Simulation summary

[r2SCAN meta-GGA] L21 AlFeNi2: site moments (Ni) = 0.41 μB, site moments (Fe) = 3.09 μB, site moments (Al) = -0.03 μB
[r2SCAN meta-GGA] BaPt4In6 (P-6m2): field gradient Vzz (Ba) = -6.42 ×10²¹ V/m², field gradient's asymmetry (Ba) = 0.00, quadrupole coupling size (Ba) = 36.6 MHz, highest NQR line (Ba) = 18.3 MHz
[r2SCAN+rVV10 shifted to the HSE06 gap] C6H11NO4 (C2): onset of direct absorption at 1 per μm = 6.83 eV, computed onset above band gap = 0.41 eV, onset of direct absorption at 10 per μm = 7.44 eV, direct absorption at 589 nm = 0.00 per μm, efficiency of an ideal solar cell 0.5 μm thick by direct absorption = 0.0 %
[r2SCAN+rVV10] C9H14Br4 (P-1): energy above hull = 89 meV/atom, cohesive energy = 4.11 eV/atom, density = 2.51 g/cm³
[r2SCAN+U+rVV10] sodium bismuth vanadium chloride (NaBiVCl6) (P-31c): electron mass (in the ab plane) = 2.8 m_e, electron mass (along c) = 7.0 m_e
[r2SCAN meta-GGA] GdAu2Zn3 intermetallic (P6/mmm): states at Fermi level with spin-orbit coupling = 0.40 per eV per atom
[r2SCAN meta-GGA] scandium niobium carbide (ScNbC2) (P6_3/mmc): quadrupole coupling size (Nb) = 23.0 MHz, highest NQR line (Nb) = 3.84 MHz, field gradient Vzz (C) = 1.48 ×10²¹ V/m², field gradient's asymmetry (C) = 0.00
[r2SCAN meta-GGA] Mg3Rh2CuIn3 intermetallic (P-62m): states at the Fermi level = 0.37 per eV per atom
[r2SCAN meta-GGA] CaPt4In6 intermetallic (P-6m2): elastic constant (C11) = 140 GPa, elastic constant (C12) = 95.6 GPa, elastic constant (C13) = 99.5 GPa, elastic constant (C33) = 136 GPa, elastic constant (C44) = 33.9 GPa
[r2SCAN meta-GGA] La4Pt3Ga intermetallic (Pmm2): unscreened plasma energy of free electrons = 3.36 eV, least unscreened plasma energy over polarisations = 2.28 eV, lowest plasmon = 12.01 eV, plasmonic quality −ε1/ε2 at 633 nm = 0.06, sunlight absorbed by an opaque piece = 44 %, daylight through a 10 nm film = 35 %
[HSE06 hybrid DFT] Br5Cl2Cs3Tl2 (I4/mmm): computed band gap with spin-orbit coupling = 0.00 eV
[r2SCAN meta-GGA] Cs3AmF8 (I4/mmm): electron density of states mass = 20 m_e, effective density of conduction states at 300 K = 2.3e+21 per cm³, distance to the next conduction band of its spin = 0.00 eV, distance to the conduction bottom of the other spin = 1.40 eV, hole mass = 16 m_e, hole density of states mass = 8.9 m_e